Calculated properties

An ordered monolayer of the carboxylic acid C12H22O2 (R-COOH → RCOO* + H*, R = undec-10-enyl, H* on a surface anion) on bare (101)-oriented anatase TiO2 substrate (areal density 2.58 nm⁻², 1-molecule supercell) was studied in rev-vdW-DF2 (remark: not checked against measurements), where its reaction energy per molecule (from the uncoated surface and the gas, negative if favourable) equals -2.00 eV and its reaction energy per area (from the uncoated surface and the gas, negative if favourable) equals -5.2 eV/nm².
Within optB88-vdW on rev-vdW-DF2 geometries, an ordered monolayer of the phosphonic acid C6H7O3P (R-PO(OH)2 → RPO3H* + ½ H2, R = phenyl) on Ag(111) (clean surface) (areal density 4.63 nm⁻², 2-molecule supercell) (remark: not checked against measurements) is found to have a reaction energy per molecule (from the uncoated surface and the gas, negative if favourable) of -1.77 eV.
An ordered monolayer of the carboxylic acid C12H25NO2 (R-COOH → RCOO* + ½ H2, R = 11-aminoundecyl) on bare Pt(111) (3.75 molecules per nm², 1 per cell) was studied in BEEF-vdW on rev-vdW-DF2 geometries (remark: not checked against measurements), where its reaction energy per molecule (from the uncoated surface and the gas, negative if favourable) equals -0.77 eV and its work function of the uncoated surface equals 5.92 eV.
Within optB88-vdW on rev-vdW-DF2 geometries, an ordered monolayer of the aminosilane C15H36N2Si (O-H* + R-SiMe2(NMe2) → O-SiMe2R* + HNMe2, R = 11-aminoundecyl) on hydroxylated α-Al2O3(0001) (15.3 bridging OH/nm²) (areal density 2.56 nm⁻², 2-molecule supercell) (remark: not checked against measurements) is found to have a reaction energy per molecule (from the uncoated surface and the gas, negative if favourable) of -1.49 eV.
An ordered monolayer of the carboxylic acid C19H38O2 (R-COOH → RCOO* + ½ H2, R = octadecyl) on Ta(110) (clean surface) (areal density 3.72 nm⁻², 2-molecule supercell) was studied in r2SCAN+rVV10 on rev-vdW-DF2 geometries (remark: not checked against measurements; a carboxylate has bent over, and binds through its carbon too), where its reaction energy per molecule (from the uncoated surface and the gas, negative if favourable) equals -5.40 eV.
Within optB88-vdW on rev-vdW-DF2 geometries, an ordered monolayer of the sulfonic acid C12H26O3S (R-SO3H → RSO3* + ½ H2, R = dodecyl) on bare (110)-oriented RuAl surface (areal density 3.99 nm⁻², 1-molecule supercell) (remark: not checked against measurements; r2SCAN+rVV10's magnetism here may be an artefact) is found to have a reaction energy per molecule (from the uncoated surface and the gas, negative if favourable) of -3.00 eV.
Within optB88-vdW on rev-vdW-DF2 geometries, an ordered monolayer of the phosphonic acid C12H11O3P (R-PO(OH)2 → RPO3H* + ½ H2, R = biphenyl-4-yl) on bare Ni(111) (4.81 molecules per nm², 2 per cell) (remark: not checked against measurements) is found to have a reaction energy per molecule (from the uncoated surface and the gas, negative if favourable) of -2.48 eV.
Within r2SCAN+rVV10 on rev-vdW-DF2 geometries, an ordered monolayer of the amine C18H39N (R-NH2 → RNH2*, R = octadecyl) on bare Ru(0001) (3.97 molecules per nm², 1 per cell) (remark: not checked against measurements) is found to have a reaction energy per molecule (from the uncoated surface and the gas, negative if favourable) of -2.73 eV and a work function of the uncoated surface of 5.16 eV.
An ordered monolayer of the phosphonic acid C10H6F17O3P (R-PO(OH)2 → RPO3H* + ½ H2, R = 1H,1H,2H,2H-perfluorodecyl) on Ir(111) (clean surface) (areal density 2.24 nm⁻², 1-molecule supercell) was studied in rev-vdW-DF2 (remark: not checked against measurements; a thicker slab probably binds a little more strongly), where its reaction energy per molecule (from the uncoated surface and the gas, negative if favourable) equals -1.59 eV and its reaction energy per area (from the uncoated surface and the gas, negative if favourable) equals -3.6 eV/nm².
Within BEEF-vdW on rev-vdW-DF2 geometries, an ordered monolayer of the carboxylic acid C13H23F3O2 (R-COOH → RCOO* + H*, R = 12,12,12-trifluorododecyl, H* on a surface anion) on bare GaN(10-10) (3.04 molecules per nm², 1 per cell) (remark: not checked against measurements) is found to have a reaction energy per molecule (from the uncoated surface and the gas, negative if favourable) of -4.01 eV.
Within r2SCAN+rVV10 on rev-vdW-DF2 geometries, an ordered monolayer of the thiol C7H8S (R-SH → RS* + ½ H2, R = benzyl) on Al(111) (clean surface) (areal density 4.15 nm⁻², 2-molecule supercell) (remark: not checked against measurements; a thicker slab binds a little more weakly) is found to have a reaction energy per molecule (from the uncoated surface and the gas, negative if favourable) of -1.53 eV.
Within rev-vdW-DF2, an ordered monolayer of the phosphonic acid C8H19O3P (R-PO(OH)2 → RPO3H* + ½ H2, R = octyl) on Re(0001) (clean surface) (areal density 3.81 nm⁻², 1-molecule supercell) (remark: not checked against measurements) is found to have a reaction energy per molecule (from the uncoated surface and the gas, negative if favourable) of -2.84 eV, a reaction energy per area (from the uncoated surface and the gas, negative if favourable) of -10.8 eV/nm² and a work function of the uncoated surface of 5.27 eV.
An ordered monolayer of the amine C8H19N (R-NH2 → RNH2*, R = octyl) on Ti(0001) (clean surface) (areal density 3.85 nm⁻², 2-molecule supercell) was studied in BEEF-vdW on rev-vdW-DF2 geometries (remark: not checked against measurements; r2SCAN+rVV10's magnetism here may be an artefact; without spin, though the layer may be magnetic), where its reaction energy per molecule (from the uncoated surface and the gas, negative if favourable) equals -1.36 eV.
Within r2SCAN+rVV10 on rev-vdW-DF2 geometries, an ordered monolayer of the alkene C13H24 (Si-H* + R-CH=CH2 → Si-CH2CH2R*, R = undec-10-enyl) on (111)-oriented silicon passivated with one hydrogen atom on each topmost atom (areal density 5.21 nm⁻², 2-molecule supercell) (remark: not checked against measurements) is found to have a reaction energy per molecule (from the uncoated surface and the gas, negative if favourable) of -1.72 eV.
An ordered monolayer of the thiol C11H24S (R-SH → RS* + ½ H2, R = undecyl) on bare NiAl(110) (3.46 molecules per nm², 2 per cell) was studied in r2SCAN+rVV10 on rev-vdW-DF2 geometries (remark: not checked against measurements), where its reaction energy per molecule (from the uncoated surface and the gas, negative if favourable) equals -2.12 eV and its work function of the uncoated surface equals 4.86 eV.
Within r2SCAN+rVV10 on rev-vdW-DF2 geometries, an ordered monolayer of the carboxylic acid C7HF5O2 (R-COOH → RCOO* + ½ H2, R = pentafluorophenyl) on W(110) (clean surface) (areal density 4.04 nm⁻², 2-molecule supercell) (remark: not checked against measurements) is found to have a reaction energy per molecule (from the uncoated surface and the gas, negative if favourable) of -2.88 eV and a work function of the uncoated surface of 5.01 eV.
Within optB88-vdW on rev-vdW-DF2 geometries, an ordered monolayer of the amine C18H39N (R-NH2 → RNH2*, R = octadecyl) on bare ZrN(100) (3.82 molecules per nm², 2 per cell) (remark: not checked against measurements) is found to have a reaction energy per molecule (from the uncoated surface and the gas, negative if favourable) of -3.12 eV.
Within optB88-vdW on rev-vdW-DF2 geometries, an ordered monolayer of the amine C6H7N (R-NH2 → RNH2*, R = phenyl) on bare (100)-oriented MgO surface (areal density 3.25 nm⁻², 2-molecule supercell) (remark: not checked against measurements) is found to have a reaction energy per molecule (from the uncoated surface and the gas, negative if favourable) of -1.15 eV.
Within optB88-vdW on rev-vdW-DF2 geometries, an ordered monolayer of the sulfonic acid C6H6O3S (R-SO3H → RSO3* + ½ H2, R = phenyl) on bare Mo(110) (3.58 molecules per nm², 1 per cell) (remark: not checked against measurements) is found to have a reaction energy per molecule (from the uncoated surface and the gas, negative if favourable) of -2.95 eV.
An ordered monolayer of the thiol C10H5F17S (R-SH → RS* + ½ H2, R = 1H,1H,2H,2H-perfluorodecyl) on Pd(111) (clean surface) (areal density 3.05 nm⁻², 1-molecule supercell) was studied in r2SCAN+rVV10 on rev-vdW-DF2 geometries (remark: not checked against measurements; r2SCAN+rVV10's magnetism here may be an artefact), where its reaction energy per molecule (from the uncoated surface and the gas, negative if favourable) equals -2.67 eV and its work function of the uncoated surface equals 5.34 eV.
An ordered monolayer of the amine C6H7N (R-NH2 → RNH2*, R = phenyl) on bare Cu(100) (5.26 molecules per nm², 2 per cell) was studied in r2SCAN+rVV10 on rev-vdW-DF2 geometries (remark: not checked against measurements; not every molecule is bonded to the surface), where its reaction energy per molecule (from the uncoated surface and the gas, negative if favourable) equals -0.91 eV.
Within r2SCAN+rVV10 on rev-vdW-DF2 geometries, an ordered monolayer of the carboxylic acid C7HF5O2 (R-COOH → RCOO* + H*, R = pentafluorophenyl, H* on a surface anion) on bare monoclinic HfO2(001) (2.53 molecules per nm², 2 per cell) (remark: not checked against measurements; the surface may rebuild to a lower form; includes a rearrangement of the surface) is found to have a reaction energy per molecule (from the uncoated surface and the gas, negative if favourable) of -3.48 eV.
Within r2SCAN+rVV10 on rev-vdW-DF2 geometries, an ordered monolayer of the phosphonic acid C4H11O3P (R-PO(OH)2 → RPO3H* + H*, R = butyl, H* on a surface anion) on bare (10-10)-oriented AlN surface (areal density 3.24 nm⁻², 1-molecule supercell) (remark: not checked against measurements; protons moved, so the layer isn't quite the equation's product) is found to have a reaction energy per molecule (from the uncoated surface and the gas, negative if favourable) of -7.21 eV.
An ordered monolayer of the alkyne C6H10 (R-C≡CH → RCC* + ½ H2, R = butyl) on Au(111) (clean surface) (areal density 4.58 nm⁻², 1-molecule supercell) was studied in r2SCAN+rVV10 on rev-vdW-DF2 geometries (remark: not checked against measurements; without the herringbone reconstruction), where its reaction energy per molecule (from the uncoated surface and the gas, negative if favourable) equals -0.14 eV and its work function of the uncoated surface equals 5.25 eV.
Within rev-vdW-DF2, an ordered monolayer of the thiol C8H18S (R-SH → RS* + H*, R = octyl, H* on a surface anion) on β-Ga2O3, clean (010) surface (areal density 1.46 nm⁻², 1-molecule supercell) (remark: not checked against measurements; the uncoated surface has a lower, rebuilt form) is found to have a reaction energy per molecule (from the uncoated surface and the gas, negative if favourable) of -3.41 eV and a reaction energy per area (from the uncoated surface and the gas, negative if favourable) of -5.0 eV/nm².
Within r2SCAN+rVV10 on rev-vdW-DF2 geometries, an ordered monolayer of the thiol C6H6S (R-SH → RS* + H*, R = phenyl, H* on a surface anion) on unpassivated (110) face of rutile-structured SnO2 (areal density 4.66 nm⁻², 2-molecule supercell) (remark: not checked against measurements; sensitive to the slab's thickness) is found to have a reaction energy per molecule (from the uncoated surface and the gas, negative if favourable) of -1.71 eV.
An ordered monolayer of the phosphonic acid C8H19O3P (R-PO(OH)2 → RPO3H* + H*, R = octyl, H* on a surface anion) on bare rutile GeO2(110) (2.8 molecules per nm², 1 per cell) was studied in BEEF-vdW on rev-vdW-DF2 geometries (remark: not checked against measurements; sensitive to the slab's thickness), where its reaction energy per molecule (from the uncoated surface and the gas, negative if favourable) equals -2.73 eV.
Within optB88-vdW on rev-vdW-DF2 geometries, an ordered monolayer of the thiol C8H18S (R-SH → RS* + ½ H2, R = octyl) on bare CoSi2(111), ending in a Si-Co-Si trilayer (areal density 5.47 nm⁻², 2-molecule supercell) (remark: not checked against measurements) is found to have a reaction energy per molecule (from the uncoated surface and the gas, negative if favourable) of -1.37 eV.
An ordered monolayer of the silanetriol C6H8O3Si (O-H* + R-Si(OH)3 → O-Si(OH)2R* + H2O, R = phenyl) on hydroxylated wurtzite ZnO(0001), with 5.6 bridging OH per nm² (3.7 molecules per nm², 2 per cell) was studied in optB88-vdW on rev-vdW-DF2 geometries (remark: not checked against measurements; the polar slab has an unscreened field; the silanes aren't cross-linked; protons moved, so the layer isn't quite the equation's product; includes a rearrangement of the surface), where its reaction energy per molecule (from the uncoated surface and the gas, negative if favourable) equals -2.04 eV.
Within rev-vdW-DF2, an ordered monolayer of the carboxylic acid C11H5F17O2 (R-COOH → RCOO* + H*, R = 1H,1H,2H,2H-perfluorodecyl, H* on a surface anion) on bare hexagonal La2O3(0001) (2.49 molecules per nm², 1 per cell) (remark: not checked against measurements; includes a rearrangement of the surface) is found to have a reaction energy per molecule (from the uncoated surface and the gas, negative if favourable) of -2.53 eV and a reaction energy per area (from the uncoated surface and the gas, negative if favourable) of -6.3 eV/nm².
Within optB88-vdW on rev-vdW-DF2 geometries, an ordered monolayer of the carboxylic acid C7H6O2 (R-COOH → RCOO* + ½ H2, R = phenyl) on bare θ-TaN(0001), ending in Ta (areal density 3.84 nm⁻², 2-molecule supercell) (remark: not checked against measurements; the uncoated surface has a lower, rebuilt form; a carboxylate has bent over, and binds through its carbon too; a ring has leant over, and binds through its carbons) is found to have a reaction energy per molecule (from the uncoated surface and the gas, negative if favourable) of -3.74 eV.
An ordered monolayer of the amine C6H7N (R-NH2 → RNH2*, R = phenyl) on (001) face of bare monoclinic ZrO2 (areal density 3.73 nm⁻², 1-molecule supercell) was studied in optB88-vdW on rev-vdW-DF2 geometries (remark: not checked against measurements; the surface may rebuild to a lower form), where its reaction energy per molecule (from the uncoated surface and the gas, negative if favourable) equals -1.76 eV.